Calculated properties

CaPbTeBr<sub>2</sub> [No. 10] / r²SCAN (remark: doubtful: it includes the strain energy of another functional's geometry) / alloy formation enthalpy from the R-3m parent compounds Pb<sub>2</sub>TeBr<sub>2</sub> and Ca<sub>2</sub>TeBr<sub>2</sub> -4.857 meV/atom
Ca<sub>3</sub>PbTe<sub>2</sub>Br<sub>4</sub> [No. 6] / DFT-LDA (remark: doubtful: it includes the strain energy of another functional's geometry) / alloy formation enthalpy from the R-3m parent compounds Pb<sub>2</sub>TeBr<sub>2</sub> and Ca<sub>2</sub>TeBr<sub>2</sub> 0.994 meV/atom